Computed values

compound, case, theory, remark, result
bare non-crystalline InGaZnO4, "surface Ga atom (bonded to 3 O, and to C of the adsorbate; 1.9 Å below the adsorbate-free surface's top heavy atom) beside intact adsorbed hexafluorobutadiene, at a coverage of 0.86/nm²", r²SCAN ΔSCF on r²SCAN+rVV10 geometries, "its lab check passed, but had no case like this; one small patch, and a learned potential made the glass; its calibration, in a metal, may not carry over; a bond of the surface opens", "core-level Ga 2p3/2 binding energy (from the vacuum level of the adsorbate-free surface, calibrated to one measured line) 1122.87 eV"
"GaAs(100)-(2×2), ending in As dimers with one H each", surface Ga atom (bonded to 4 As; 1.6 Å below the surface's top heavy atom; one of 8 alike), r²SCAN ΔSCF on r²SCAN+rVV10 geometries, "its lab check passed, but had no case like this; its calibration, in a metal, may not carry over", "core-level Ga 2p3/2 binding energy (from the vacuum level, calibrated to one measured line) 1121.55 eV"
clean β-Ga2O3(010) surface, surface Ga atom (bonded to 4 O; 1.5 Å below the surface's top heavy atom; one of 4 alike), HSE06 ΔSCF on r²SCAN+rVV10 geometries, "its lab check passed, but had no case like this; the surface is metastable, as it has a lower form; its calibration, in a metal, may not carry over", "core-level Ga 2p3/2 binding energy (from the vacuum level, calibrated to one measured line) 1122.99 eV"
α-cristobalite SiO2(101) with 4.9 Q³ silanols/nm², "Ga atom (bonded to 3 N, and to O of the surface) of intact adsorbed Ga(NMe2)3, at a coverage of 0.61/nm²", PBEsol ΔSCF on r²SCAN+rVV10 geometries, "its lab check passed, but had no case like this; its calibration, in a metal, may not carry over; at best metastable, as a reacted form is lower", "core-level Ga 2p3/2 binding energy (from the vacuum level of the adsorbate-free surface, calibrated to one measured line) 1123.03 eV"
clean α-Al2O3(0001), "Ga atom (in CH3Ga; bonded to C, and to 3 O of the surface) of reacted GaMe3 (split into CH3Ga (on O) and 2 × CH3 (on Al)), at a coverage of 0.73/nm²", HSE06 ΔSCF on r²SCAN+rVV10 geometries, "its lab check passed, but had no case like this; its calibration, in a metal, may not carry over; other products may be lower", "core-level Ga 2p3/2 binding energy (from the vacuum level of the adsorbate-free surface, calibrated to one measured line) 1122.97 eV"
surface-hydroxylated m-HfO2(-111) (2.3 OH_t and 2.3 OH_br per nm²), "Ga atom (bonded to 3 C, and to O of the surface) of intact adsorbed GaEt3, at a coverage of 0.76/nm²", HSE06 ΔSCF on r²SCAN+rVV10 geometries, "its lab check passed, but had no case like this; its calibration, in a metal, may not carry over", "core-level Ga 2p3/2 binding energy (from the vacuum level of the adsorbate-free surface, calibrated to one measured line) 1120.97 eV"
gaseous trimethylgallium (GaMe3), "Ga atom (bonded to 3 C), free gas-phase molecule", RPBE ΔSCF on r²SCAN+rVV10 geometries, "its lab check passed, but lacked some of these elements; its calibration, in a metal, may not carry over", "core-level Ga 2p3/2 binding energy (from the vacuum level, calibrated to one measured line) 1123.01 eV"
Mo(110)-(2×1) with 0.5 ML of O in threefold hollow sites, "Ga atom (in C4H10Ga; bonded to 2 C, and to 2 O of the surface) of reacted GaEt3 (split into C4H10Ga (on O) and C2H5 (on Mo)), at a coverage of 0.89/nm²", r²SCAN ΔSCF on r²SCAN+rVV10 geometries, "its lab check passed, but had no case like this; its calibration, in a metal, may not carry over; other products may be lower", "core-level Ga 2p3/2 binding energy (from the Fermi level, calibrated to one measured line) 1117.32 eV"
GaN (0001) face with adsorbed fluorine (F/top-layer Ga atomic ratio = 0.75), -, HSE06 ΔSCF on r²SCAN+rVV10 geometries, "its lab check passed, but had no case like this; the slab has an unscreened polarization field; its calibration, in a metal, may not carry over", "core-level Ga 2p3/2 binding energy (interior line, about 6 Å deep, from the vacuum level, calibrated to one measured line) 1124.23 eV"
"Ru(0001), with a quarter layer of O in hcp hollows (2×2)", "Ga atom (bonded to 3 C, and to O of the surface) of intact adsorbed GaEt3, coverage 0.99 per nm²", PBEsol ΔSCF on r²SCAN+rVV10 geometries, "its lab check passed, but had no case like this; its calibration, in a metal, may not carry over; at best metastable, as a reacted form is lower", "core-level Ga 2p3/2 binding energy (from the Fermi level, calibrated to one measured line) 1115.82 eV"
amorphous Si3N4 surface with 4.3 NH2 and 4.3 NH groups per nm², "Ga atom (bonded to 3 C, and to N of the surface) of intact adsorbed GaMe3, at a coverage of 0.86/nm²", HSE06 ΔSCF on r²SCAN+rVV10 geometries, "its lab check passed, but had no case like this; one small patch, and a learned potential made the glass; the surface is metastable, as it has a lower form; its calibration, in a metal, may not carry over", "core-level Ga 2p3/2 binding energy (from the vacuum level of the adsorbate-free surface, calibrated to one measured line) 1120.23 eV"
gaseous isopropoxodimethylgallium (GaMe2(OiPr)), "Ga atom (bonded to O and 2 C), free gas-phase molecule", RPBE ΔSCF on r²SCAN+rVV10 geometries, "its lab check passed, but lacked some of these elements; its calibration, in a metal, may not carry over", "core-level Ga 2p3/2 binding energy (from the vacuum level, calibrated to one measured line) 1123.12 eV"
(3NH2 + NH3)/AlN(0001) with one adsorbate on each top-layer Al, "Ga atom (bonded to 3 C, and to N of the surface) of intact adsorbed GaMe3, at a coverage of 1.00/nm²", PBEsol ΔSCF on r²SCAN+rVV10 geometries, "its lab check passed, but had no case like this; the slab has an unscreened polarization field; the slab's own field lowers the top's lines by roughly 0.55 eV against the substrate's; its calibration, in a metal, may not carry over", "core-level Ga 2p3/2 binding energy (from the vacuum level of the adsorbate-free surface, calibrated to one measured line) 1120.32 eV"
uncovered (0001) face of cobalt, "Ga atom (in CH3Ga; bonded to C, and to 3 Co of the surface) of reacted GaMe3 (split into CH3Ga (on Co) and 2 × CH3 (on Co)), at a coverage of 1.19/nm²", PBEsol ΔSCF on r²SCAN+rVV10 geometries, "its lab check passed, but had no case like this; its calibration, in a metal, may not carry over; other products may be lower", "core-level Ga 2p3/2 binding energy (from the Fermi level, calibrated to one measured line) 1116.29 eV"
"bare Si(100), with buckled dimers (p(2×2))", "Ga atom (bonded to Si of the surface) of reacted GaCl3 (split into Ga (on Si) and 3 × Cl (on Si)), coverage 0.85 per nm²", HSE06 ΔSCF on r²SCAN+rVV10 geometries, "its lab check passed, but had no case like this; its calibration, in a metal, may not carry over; other products may be lower", "core-level Ga 2p3/2 binding energy (from the vacuum level of the adsorbate-free surface, calibrated to one measured line) 1122.91 eV"
RuAl(110) (clean surface), "Ga atom (in C2H5Ga; bonded to C, and to 2 Ru and 2 Al of the surface) of reacted GaEt3 (split into C2H5Ga (on Al and Ru) and 2 × C2H5 (on Ru)), at a coverage of 1.00/nm²", RPBE ΔSCF on r²SCAN+rVV10 geometries, "its lab check passed, but had no case like this; its calibration, in a metal, may not carry over; other products may be lower", "core-level Ga 2p3/2 binding energy (from the Fermi level, calibrated to one measured line) 1116.00 eV"